Computed values

the ordered W0.8Mo0.2 (010) surface in Fmmm, no. 69 (film 4.5 angstroms in thickness) was studied in PBEsol (remark: doubtful), where its D(E) averaged from about 0.2 eV below to about 0.2 eV above E_F equals 1.061 states/eV per atom.

Within optB88-vdW, the (001) surface of PtBiTe in P213 (10.1 Å film) (remark: doubtful: it includes the strain energy of another functional's geometry) is found to have a surface formation energy of 0.6 J m⁻².

Within EAM (force field), the FeCu4Al5 (010) surface in C2/m, no. 12 (film 8.0 angstroms in thickness) is found to have a surface formation energy of 1.2 J m⁻².

the rutile-type SiO2 (110) surface (film 5.9 angstroms in thickness) was studied in PBE, where its ionization potential (IP) equals 8.1 eV. In the lab, SiO2 (amorphous) shows an ionisation energy of 9.4 eV.

Within PBE, CsKPtCl3Br3 in R3m, no. 160 is found to have an a-axis length of 7.485 Å and a c-axis lattice parameter of 18.52 Å.

Within PBE+rVV10L, the MgBi2TiO6 (11-20) surface in R-3, no. 148 (film 11.3 angstroms in thickness) is found to have a CBM depth below vacuum of 3.7 eV.

Sulfur at the nitrogen position (S_N) in Zr2CN in P-6m2, no. 187 (site fraction 1/8) was studied in PBEsol, where its D(E) averaged from about 0.4 eV below to about 0.4 eV above E_F equals 0.261 states/eV per atom.

Within LDA, a two-dimensional crystal of rhombohedral ZnIn2S4 (1L nanosheet) is found to have an energy of cleavage of 0.6 J m⁻².

Within r²SCAN, MoAl5 in R-3c, no. 167 is found to have a D(E) averaged from about 0.4 eV below to about 0.4 eV above E_F of 0.229 states/eV per atom.

Cs3CuAu2Zr3N6 in C222, no. 21 was studied in PBEsol, where its density equals 6.524 g/cc, its mean nearest-neighbor separation equals 2.320 Å, its a-axis length equals 5.496 Å, its b equals 16.46 Å, its c-axis lattice parameter equals 6.830 Å and its average bond length from Cu to its 4 closest atoms equals 2.058 Å.

Within PBE, the Fe (111) surface in Fm-3m, no. 225 (film 11.8 angstroms in thickness) (remark: doubtful) is found to have a work function φ of 5.1 eV. When Fe (bcc, Im-3m) is measured, the work function is 4.81 eV (single crystal, (111) face, photoemission).

the ordered Sc0.6Al0.4N (001) surface in Immm, no. 71 (film 22.8 angstroms in thickness) was studied in SCAN (remark: doubtful: it includes the strain energy of another functional's geometry), where its surface formation energy equals 2.8 J m⁻².

Within PBE, ScIn2AlN4 in Pmm2 is found to have a volume of 12 Å³/atom.

Within PBE0@PBE, the γ-P3N5 (100) surface (film 5.2 angstroms in thickness) is found to have a calculated band gap of 3.9 eV. As measured, P3N5 (amorphous) has an optical gap of 5.1 eV (film, approximate value).

the Sn2GeSeTe2 (11-20) surface in P3m1, no. 156 (film 4.3 angstroms in thickness) was studied in WC, where its calculated direct band gap equals 0.940 eV.

Within r²SCAN, the 2H-AlP (10-10) surface (film 10.0 angstroms in thickness) is found to have an ionization potential (IP) of 5.9 eV.

Antimony at the silicon position (Sb_Si) (site 11 of 13) in Si13C3 in Pm, no. 6 (doped with 7.69% antimony) was studied in r²SCAN, where its D(E) averaged from about 0.4 eV below to about 0.4 eV above E_F equals 0.164 states/eV per atom.

Within PW91, the Ti2N2O (010) surface in Cmc2_1, no. 36 (film 9.1 angstroms in thickness) is found to have an ionization potential (IP) of 4.4 eV.

Within PBE, a neutral bromine vacancy (V_Br) in rock-salt LiBr (supercell of 54 atoms, under bromine-rich conditions) is found to have a formation energy E_f of 4.1 eV.

the ordered CdSe0.5Te0.5 (11-20) surface in R3m, no. 160 (film 4.5 angstroms in thickness) was studied in HSE06@PBE, where its CBM depth below vacuum equals 3.3 eV.

the ZrSiC2 (10-10) surface in P6_3mc, no. 186 (film 11.5 angstroms in thickness) was studied in PBEsol, where its surface formation energy equals 1.2 J m⁻².

the w-InN (10-10) surface (film 12.2 angstroms in thickness) was studied in LDA, where its ionization potential (IP) equals 5.4 eV.

Within HSE06, the delafossite LaCuO2 (11-20) surface in R-3m, no. 166 (film 9.6 angstroms in thickness) is found to have a CBM depth below vacuum of 1.2 eV.

LaYP2O8 in I-4m2, no. 119 was studied in r²SCAN, where its a-axis length equals 7.067 Å and its c-axis lattice parameter equals 6.173 Å.